1. monoclinic TiHfN$_{2}$ [P2/m], neutral point defect $\mathrm{Vac_{Hf}}$ (site 2 of 2), 24-atom simulation cell, with respect to the elemental phases: PET-OMat-S (machine-learned potential) formation energy E$_{f}$ 2.77 eV
2. rhombohedral CuAl [R$\bar{3}$m], neutral point defect $\mathrm{Vac_{Al}}$, in the aluminum-rich limit, using a cell of 32 atoms: MACE-MPA-0 (machine-learned potential) formation energy E$_{f}$ 0.84 eV
3. rhombohedral Al$_{2}$Zr$_{5}$C$_{3}$ [R$\bar{3}$m], neutral point defect $\mathrm{Vac_{Zr}}$ (site 1 of 3), 30-atom simulation cell, with respect to the elemental phases: DFT (PBE) (remark: doubtful: it includes the strain energy of another functional's geometry) formation energy E$_{f}$ 7.68 eV
4. fcc palladium, neutral point defect $\mathrm{H_{i}}$, 27-atom simulation cell, with respect to the elemental phases: DFT (PBEsol) formation energy E$_{f}$ -0.29 eV
5. cubic calcium hexaboride [Pm$\bar{3}$m], neutral point defect $\mathrm{Vac_{B}}$, in the boron-rich limit, using a cell of 56 atoms: SevenNet-0 (machine-learned potential) formation energy E$_{f}$ 2.32 eV
6. HfSn3O8 [Pmmm], neutral Sn vacancy (site 3 of 3), 24-atom cell, from the pure elements: DFT (r2SCAN) formation energy E$_{f}$ 13.40 eV
7. tetragonal Al$_{4}$AsSb$_{3}$ [I$\bar{4}$2m], neutral point defect $\mathrm{Sb_{Al}}$, 32-atom simulation cell, with respect to the elemental phases: DFT (PBEsol) formation energy E$_{f}$ 1.76 eV
8. cubic titanium [Fm$\bar{3}$m], neutral point defect $\mathrm{Ti_{i}}$, 36-atom simulation cell, with respect to the elemental phases: MACE-MPA-0 (machine-learned potential) formation energy E$_{f}$ 2.32 eV
9. trigonal AlGa$_{2}$P$_{2}$As [P3m1], neutral point defect $\mathrm{P_{Al}}$, 24-atom simulation cell, with respect to the elemental phases: SevenNet-l3i5 (machine-learned potential) formation energy E$_{f}$ 1.97 eV
10. orthorhombic VTi$_{2}$HfO$_{8}$ [Cmm2], neutral point defect $\mathrm{Va_{O}}$ (site 4 of 4), 24-atom simulation cell, with respect to the elemental phases: DFT (r2SCAN) (remark: doubtful) formation energy E$_{f}$ 3.41 eV
11. trigonal Mg$_{3}$H$_{4}$O$_{5}$ [P$\bar{3}$m1], neutral point defect $\mathrm{Vac_{H}}$ (site 1 of 2), 48-atom simulation cell, with respect to the elemental phases: SevenNet-l3i5 (machine-learned potential) (remark: doubtful: it includes the strain energy of another functional's geometry) formation energy E$_{f}$ 2.53 eV
12. WMoS4 [P-3m1], neutral Mo interstitial, 48-atom cell, from the pure elements: r²SCAN+rVV10 (remark: doubtful: it includes the strain energy of another functional's geometry) formation energy E$_{f}$ 2.67 eV
13. tetragonal PbSnTe$_{2}$ [P4/nmm], neutral point defect $\mathrm{Vac_{Te}}$ (next to 5 Pb and 1 Sn), 32-atom simulation cell, with respect to the elemental phases: DFT (PBEsol) formation energy E$_{f}$ 1.92 eV
14. Mg6As2BiSb [C2], neutral As vacancy (site 1 of 2), 30-atom cell, from the pure elements: MACE-MPA-0+D3(BJ) (machine-learned potential) formation energy E$_{f}$ 2.75 eV
15. monoclinic AlGaInAs$_{3}$ [Pm], neutral point defect $\mathrm{As_{Ga}}$ (site 2 of 2), 24-atom simulation cell, with respect to the elemental phases: WC (remark: doubtful: it includes the strain energy of another functional's geometry) formation energy E$_{f}$ 1.91 eV
16. HfTa3WC5 [Cm], neutral C vacancy (site 1 of 5), 30-atom cell, from the pure elements: rev-vdW-DF2 (remark: doubtful: it includes the strain energy of another functional's geometry) formation energy E$_{f}$ 1.09 eV